{"formula": "GaNi2TcTi2", "sg": "P-3m1, #164", "xc": "r²SCAN", "V/N [A^3/atom]": 13.3}